LDA gives In6AlP7 (space group I-4m2) (+4.5% biaxial strain in the (001) plane, other dimensions held) a conduction-band effective mass of 0.04 mₑ.